First-principles data

bare Cu(111), reaction [C4H9O3P]H* + RuCp2 → [C4H9O3P]Ru(C5H5)* + CpH (RuCp2 = bis(cyclopentadienyl)ruthenium) at a full inhibitor layer of butylphosphonic acid (bound by BuPO3H2 → PC4H10O3* + ½ H2; 5.4 per nm²), 1.48 nm² cell, gas at 10 Pa by transition-state theory on rev-vdW-DF2//r2SCAN+rVV10 (remark: not checked against measurements; from a constrained structure, not a true saddle; the final products' energy is unknown; with estimated vibrations) => base-10 logarithm of the per-site net rate in s⁻¹ at 150 °C, assuming no competing reactions -68.4, base-10 logarithm of the per-site net rate in s⁻¹ at 250 °C, assuming no competing reactions -55.2, base-10 logarithm of the per-site net rate in s⁻¹ at 350 °C, assuming no competing reactions -46.3
Mo (110), bare, reaction MoCl5 → MoCl4* + Cl* at a full inhibitor layer of acetylacetone (enol) (bound by Hacac → C5H7O2* + ½ H2; 3.3 per nm²), less one molecule per cell,, 1.54 nm² cell, gas at 10 Pa by transition-state theory on rev-vdW-DF2//r2SCAN+rVV10 (remark: not checked against measurements; an unconfirmed saddle; the product can fall back, so it assumes a further step that takes 1 s; with estimated vibrations) => base-10 logarithm of the per-site net rate in s⁻¹ at 250 °C, assuming no competing reactions -3.2, base-10 logarithm of the per-site net rate in s⁻¹ at 400 °C, assuming no competing reactions -2.5, base-10 logarithm of the per-site net rate in s⁻¹ at 550 °C, assuming no competing reactions -2.1
OH-terminated amorphous HfO2 (6.7 OH nm⁻²), reaction SiMe3(NEt2) → SiMe3* + NEt2* (SiMe3(NEt2) = (diethylamino)trimethylsilane), 1.19 nm² cell, gas at 10 Pa by transition-state theory on optB88-vdW//r2SCAN+rVV10 (remark: r2SCAN+rVV10 missed its lab check on sticking probabilities; a product has no bond to the surface, and might desorb; one patch of a glass that a learned potential made; the product can fall back, so it assumes a further step that takes 1 s; with estimated vibrations) => base-10 logarithm of the per-site net rate in s⁻¹ at 150 °C, assuming no competing reactions -11.5, base-10 logarithm of the per-site net rate in s⁻¹ at 250 °C, assuming no competing reactions -11.6, base-10 logarithm of the per-site net rate in s⁻¹ at 350 °C, assuming no competing reactions -12.5, base-10 logarithm of the per-site net rate in s⁻¹ at 450 °C, assuming no competing reactions -13.2
a-Si3N4 slab terminated by NH2 (4.3 nm⁻²) and NH (4.3 nm⁻²), reaction [C2H3O2]* + Ru(cymene)(chd) → [C2H3O2]Ru(cymene)* + chd (Ru(cymene)(chd) = (1,3-cyclohexadiene)(p-cymene)ruthenium) at a full inhibitor layer of acetic acid (bound by AcOH + NH2* → C2H3O2* + NH3; 4.3 per nm²), 1.16 nm² cell, gas at 10 Pa by transition-state theory on HSE06-D3(BJ)//r2SCAN+rVV10 (remark: not checked against measurements; from a constrained structure, not a true saddle; its edge-sharing tetrahedra may be unusually reactive; one patch of a glass that a learned potential made; the slab has a lower form; the true top may be higher; with estimated vibrations) => base-10 logarithm of the per-site net rate in s⁻¹ at 150 °C, assuming no competing reactions -33.0, base-10 logarithm of the per-site net rate in s⁻¹ at 250 °C, assuming no competing reactions -26.8, base-10 logarithm of the per-site net rate in s⁻¹ at 350 °C, assuming no competing reactions -22.6
OH-terminated amorphous Al2O3 (7.2 OH nm⁻²), reaction O-H* + GeCl4 → O-GeCl3* + HCl, 1.11 nm² cell, gas at 10 Pa by transition-state theory on rev-vdW-DF2//r2SCAN+rVV10 (remark: this method missed its lab check on sticking probabilities; includes a surface proton's move; one patch of a glass that a learned potential made; the slab has a lower form) => base-10 logarithm of the per-site net rate in s⁻¹ at 150 °C, assuming no competing reactions 4.2, base-10 logarithm of the per-site net rate in s⁻¹ at 250 °C, assuming no competing reactions 3.7, base-10 logarithm of the per-site net rate in s⁻¹ at 350 °C, assuming no competing reactions 3.1, base-10 logarithm of the per-site net rate in s⁻¹ at 450 °C, assuming no competing reactions 2.6
clean TiN(100) surface, reaction [CO2]H* + RuO4 → [CO2]ORuO2(OH)* at a full inhibitor layer of HCOOH (bound by HCOOH → CHO2* + ½ H2; 5.6 per nm²), 1.78 nm² cell, gas at 10 Pa by transition-state theory on rev-vdW-DF2//r2SCAN+rVV10 (remark: not checked against measurements; its electronic state is in doubt; the adsorbed precursor is ionized, so this holds only at about one per cell; with estimated vibrations) => base-10 logarithm of the per-site net rate in s⁻¹ at 150 °C, assuming no competing reactions 0.8, base-10 logarithm of the per-site net rate in s⁻¹ at 250 °C, assuming no competing reactions 0.5, base-10 logarithm of the per-site net rate in s⁻¹ at 350 °C, assuming no competing reactions 0.4
W (110), bare, reaction Hf(NEtMe)4 → C12H31HfN4* + H* (by C-H scission; Hf(NEtMe)4 = tetrakis(ethylmethylamido)hafnium), 1.13 nm² cell, gas at 10 Pa by transition-state theory on optB88-vdW//r2SCAN+rVV10 (remark: r2SCAN+rVV10 missed its lab check on sticking probabilities; crowded by its periodic images) => base-10 logarithm of the per-site net rate in s⁻¹ at 150 °C, assuming no competing reactions 4.1, base-10 logarithm of the per-site net rate in s⁻¹ at 250 °C, assuming no competing reactions 4.1, base-10 logarithm of the per-site net rate in s⁻¹ at 350 °C, assuming no competing reactions 4.0, base-10 logarithm of the per-site net rate in s⁻¹ at 450 °C, assuming no competing reactions 4.0
OH-terminated amorphous TiO2 (4.1 OH nm⁻²), reaction C6H6N* + H* → aniline at a full inhibitor layer of aniline (bound by aniline + OH* → C6H6N* + H2O; 2.7 per nm²), 1.46 nm² cell by transition-state theory on rev-vdW-DF2//r2SCAN+rVV10 (remark: r2SCAN+rVV10 missed its lab check on layers' densities and losses; one patch of a glass that a learned potential made; the loss may only thin the layer) => base-10 logarithm of the per-site net rate in s⁻¹ at 150 °C, assuming no competing reactions 5.3, base-10 logarithm of the per-site net rate in s⁻¹ at 250 °C, assuming no competing reactions 7.7, base-10 logarithm of the per-site net rate in s⁻¹ at 350 °C, assuming no competing reactions 9.1, base-10 logarithm of the per-site net rate in s⁻¹ at 450 °C, assuming no competing reactions 9.7
OH-terminated amorphous SiO2 (4.1 OH nm⁻²), reaction O-H* + Hf(NMe2)4 → O-Hf(NMe2)3* + HNMe2 (Hf(NMe2)4 = tetrakis(dimethylamido)hafnium) at a full inhibitor layer of trimethoxy(phenyl)silane (bound by SiPh(OMe)3 + H* → SiC8H11O2* + CH4O; 2.1 per nm²), 1.45 nm² cell, gas at 10 Pa by transition-state theory on HSE06-D3(BJ)//r2SCAN+rVV10 (remark: not checked against measurements; one patch of a glass that a learned potential made; the slab has a lower form; the top may be a constrained point on the way into the layer; with estimated vibrations) => base-10 logarithm of the per-site net rate in s⁻¹ at 150 °C, assuming no competing reactions -7.3, base-10 logarithm of the per-site net rate in s⁻¹ at 250 °C, assuming no competing reactions -7.2, base-10 logarithm of the per-site net rate in s⁻¹ at 350 °C, assuming no competing reactions -7.2
hydroxylated monoclinic ZrO2(-111), with 4.5 bridging OH per nm², reaction RuCp2 → Ru(C5H5)* + C5H5* (RuCp2 = bis(cyclopentadienyl)ruthenium), 1.33 nm² cell, gas at 10 Pa by transition-state theory on rev-vdW-DF2//r2SCAN+rVV10 (remark: this method missed its lab check on sticking probabilities; the product can fall back, so it assumes a further step that takes 1 s; the saddle may be that of another motion; with estimated vibrations) => base-10 logarithm of the per-site net rate in s⁻¹ at 150 °C, assuming no competing reactions -21.3, base-10 logarithm of the per-site net rate in s⁻¹ at 250 °C, assuming no competing reactions -19.7, base-10 logarithm of the per-site net rate in s⁻¹ at 350 °C, assuming no competing reactions -18.5, base-10 logarithm of the per-site net rate in s⁻¹ at 450 °C, assuming no competing reactions -17.7
bare Ru(0001), reaction RuCp2 → C10H9Ru* + H* (by C-H scission; RuCp2 = bis(cyclopentadienyl)ruthenium) at a full inhibitor layer of bis(dimethylamino)dimethylsilane (bound by SiMe2(NMe2)2 → SiC6H17N2* + ½ H2; 1.9 per nm²), less one molecule per cell,, 1.57 nm² cell, gas at 10 Pa by transition-state theory on optB88-vdW//r2SCAN+rVV10 (remark: not checked against measurements; assumes that the H is carried off; from a constrained structure, not a true saddle; the top may be a constrained point on the way into the layer; with estimated vibrations) => base-10 logarithm of the per-site net rate in s⁻¹ at 150 °C, assuming no competing reactions 4.2, base-10 logarithm of the per-site net rate in s⁻¹ at 250 °C, assuming no competing reactions 4.2, base-10 logarithm of the per-site net rate in s⁻¹ at 350 °C, assuming no competing reactions 4.0
Cl-passivated Si(100)-2×1 with each dimer atom bonded to one Cl, reaction PCl3 → PCl2* + Cl* (opening one of the surface's Si-Si bonds), 1.18 nm² cell, gas at 10 Pa by transition-state theory on optB88-vdW//r2SCAN+rVV10 (remark: r2SCAN+rVV10 missed its lab check on sticking probabilities; the product can fall back, so it assumes a further step that takes 1 s) => base-10 logarithm of the per-site net rate in s⁻¹ at 150 °C, assuming no competing reactions -25.6, base-10 logarithm of the per-site net rate in s⁻¹ at 250 °C, assuming no competing reactions -23.2, base-10 logarithm of the per-site net rate in s⁻¹ at 350 °C, assuming no competing reactions -21.6, base-10 logarithm of the per-site net rate in s⁻¹ at 450 °C, assuming no competing reactions -20.4
amorphous Si2N2O surface model with NH2, OH and NH groups at respective areal densities of 1.7, 3.4 and 3.4 nm⁻², reaction Ru(tmm)(CO)3 → Ru(tmm)(CO)2* + CO (Ru(tmm)(CO)3 = tricarbonyl(trimethylenemethane)ruthenium), 1.18 nm² cell, gas at 10 Pa by transition-state theory on optB88-vdW//r2SCAN+rVV10 (remark: r2SCAN+rVV10 missed its lab check on sticking probabilities; its edge-sharing tetrahedra may be unusually reactive; one patch of a glass that a learned potential made; the slab has a lower form; with estimated vibrations) => base-10 logarithm of the per-site net rate in s⁻¹ at 150 °C, assuming no competing reactions -9.5, base-10 logarithm of the per-site net rate in s⁻¹ at 250 °C, assuming no competing reactions -7.7, base-10 logarithm of the per-site net rate in s⁻¹ at 350 °C, assuming no competing reactions -6.4, base-10 logarithm of the per-site net rate in s⁻¹ at 450 °C, assuming no competing reactions -5.5
native oxide of tungsten, modeled as amorphous WO3 with 4.1 OH per nm², reaction O-H* + HfCp(OMe)3 → O-Hf(C5H5)(OMe)2* + MeOH (HfCp(OMe)3 = (cyclopentadienyl)trimethoxohafnium), 1.46 nm² cell, gas at 10 Pa by transition-state theory on HSE06-D3(BJ)//r2SCAN+rVV10 (remark: r2SCAN+rVV10 missed its lab check on sticking probabilities; a structure isn't fully relaxed; an upper limit; no saddle was found; one patch of a glass that a learned potential made; the adsorbed molecule has a nearly broken bond) => base-10 logarithm of the per-site net rate in s⁻¹ at 150 °C, assuming no competing reactions 4.1, base-10 logarithm of the per-site net rate in s⁻¹ at 250 °C, assuming no competing reactions 4.1, base-10 logarithm of the per-site net rate in s⁻¹ at 350 °C, assuming no competing reactions 4.1, base-10 logarithm of the per-site net rate in s⁻¹ at 450 °C, assuming no competing reactions 4.0